{"compound": "R-3m Cs2O(0001) on Fm-3m Mg2Sn(111)", "method": "r²SCAN+rVV10", "work of separation [J/m²]": 0.273, "shortest distance across [Å]": 3.82, "interface dipole [eV]": -1.27}
{"compound": "BiTi8O7(010) [Cmmm] covered by Ta(111) [Im-3m]", "method": "r²SCAN+rVV10", "work of separation [J/m²]": 2.71, "shortest distance across [Å]": 2.15, "contact potential [eV]": 0.627}
{"compound": "CdBaAsF", "space_group": "P4/nmm, no. 129", "method": "HSE06", "remark": "or more", "hole mass in HSE06, in the heaviest direction [mₑ]": 50}
{"compound": "TaN(110)/monolayer PtS2", "method": "r²SCAN+rVV10", "remark": "the sheet didn't stay whole", "unrelaxed work of separation [J/m²]": 3.97, "spacing [Å]": 2.16, "work function of the contact [eV]": 4.57, "change of vacuum level on adding the sheet [eV]": 0.930}
{"compound": "GaSb/In0.3125Al0.6875As0.4375Sb0.5625 interface (substrate: GaSb(001))", "method": "HSE06+SOC", "electron barrier from the first layer into the second [eV]": 0.209, "hole barrier from the first layer into the second [eV]": 0.479, "theoretical first layer's gap [eV]": 0.589, "theoretical second layer's gap [eV]": 1.28}
{"compound": "Al2Zn3Te6", "space_group": "R3, no. 146", "method": "an optimally tuned hybrid with spin-orbit coupling", "theoretical band gap [eV]": 2.67}
{"compound": "MgTe2(100) [Pa-3] covered by Pt(100) [Fm-3m]", "method": "r²SCAN+rVV10", "shortest distance across [Å]": 2.52, "interface dipole [eV]": 0.635}
{"compound": "ScAl3N4(010) [Cm] [wurtzite (11-20)] covered by Al5C3N(0001) [P63/mmc]", "method": "r²SCAN+rVV10", "work of separation [J/m²]": 1.51, "shortest distance across [Å]": 1.90, "interface dipole [eV]": -0.119}
{"compound": "SrTa2O6(101) [Pnma] covered by Sb2Te3(0001) [R-3m]", "method": "r²SCAN+rVV10", "work of separation [J/m²]": 0.349, "shortest distance across [Å]": 2.71, "interface dipole [eV]": 0.583}
{"compound": "CaLaAg4", "space_group": "Imm2", "method": "r2SCAN", "density [g/cm³]": 7.11, "energy above competing phases [meV/atom]": 0, "cohesive energy [eV/atom]": 3.21, "states at Fermi level [per eV per atom]": 0.57}
{"compound": "SiO2/HfO2 (amorphous, oxide dipole layer with Ti/B = 75/25)", "method": "r2SCAN", "remark": "a learned potential made the glass", "threshold shift [V]": -0.142, "added thickness [Å]": 2.40, "energy per cation from its crystalline oxide [eV]": 0.151}
{"compound": "Al(111) on S-terminated Ti2SC(0001) (211 MAX type)", "method": "r²SCAN+rVV10", "work of separation [J/m²]": 1.62, "work of adhesion (at most twice the metal's surface energy) [J/m²]": 1.62, "contact angle [degrees]": 55.1, "spacing [Å]": 2.16}
{"compound": "PdAs2(110) [Pa-3]/BAs(110) [F-43m]", "method": "r²SCAN+rVV10 with HSE06 band edges", "remark": "this method failed a lab check: a barrier's change between two metals on one substrate", "electron barrier [eV]": 1.58, "hole barrier [eV]": 0.173}
{"compound": "P63/mmc Ti2AlC(0001) on P-3m1 CaZn2P2(0001)", "method": "r²SCAN+rVV10", "shortest distance across [Å]": 2.53, "interface dipole [eV]": 0.909}
{"compound": "Fm-3m Na2S(111) on Pnma Sb2S3(100)", "method": "r²SCAN+rVV10", "work of separation [J/m²]": 0.272, "shortest distance across [Å]": 2.74, "interface dipole [eV]": -1.33}
{"compound": "GaAs(110) [F-43m] covered by RuAs2(010) [Pnnm]", "method": "r²SCAN+rVV10", "work of separation [J/m²]": 1.53, "shortest distance across [Å]": 2.48, "interface dipole [eV]": -0.0646}